First-principles data

monoclinic zirconium oxide, Al-for-Zr substitution neighboring a N-for-O substitution (Al_Zr–N_O), charge +1, spin 1/2, on the O site with 3 Zr at a mean 2.09 Å, about C1 symmetry, nucleus: Zr with 6 O at 2.03 to 2.30 Å and 1 N at 2.24 Å, 2.24 Å from the atom with the most spin by HSE (remark: this charge is never the stable one; the isotropic part is numerically unsure by about 3 MHz; the isotropic part lacks core polarization) => ⁹¹Zr hyperfine interaction tensor eigenvalue closest to zero 7.05 MHz, intermediate-magnitude principal value of the ⁹¹Zr hyperfine tensor 7.46 MHz, ⁹¹Zr hyperfine interaction tensor eigenvalue of greatest magnitude 9.10 MHz